First-principles data

We ran HSE06 on CdZn2Se3 (P3m1) (at 3 GPa) and found that its minimum optical phonon frequency ω_min at the Γ point (imaginary modes negative) is 35.32 1/cm.

When epsilon-iron is calculated with vdW-DF-cx, the minimum optical phonon frequency ω_min at the Γ point (imaginary modes negative) is 243.2 1/cm.

We ran B3LYP on Cd3Se2Te (No. 44) and found that its minimum optical phonon frequency ω_min at the Γ point (imaginary modes negative) is 42.46 1/cm.

We ran PBEsol on BaMgZn (P4/nmm) and found that its minimum optical phonon frequency ω_min at the Γ point (imaginary modes negative) is 58.99 1/cm, its e-ph resistivity at 300 K (I ∥ ab) is 24.96 μΩ-cm, its EPC constant λ is 0.456 and its electronic mean free path ℓ at 300 K is 5.018 nm.